DFT results

crystal, symmetry, method, result
"WSe2:Nb (N_Nb = 10^20.54 cm⁻³, T_growth = 1100 °C, anion share = 0.6)", -, VASP (PBEsol with hybrid band edges), log10 hole carrier concentration (cm-3) 20.54; acceptor binding energy 0.139 eV; log₁₀(solubility/cm⁻³) 20.86; chemical potential excess over saturation -0.208 eV
CsHgSbSe3, "P21/c, No. 14", r2SCAN+rVV10, ΔH_f -0.66 eV per atom
"ZrO2: monoclinic ZrO2 with 1 Nb added, and 1 O and 1 Zr removed, in charge state +1, structure 6c28d2", -, our DFT code (PBEsol), energy relative to the starting structure -0.25 eV
Lu2N3OY2, "P4/mmm, No. 123", DFT (PBE), volume 13.9 A^3/atom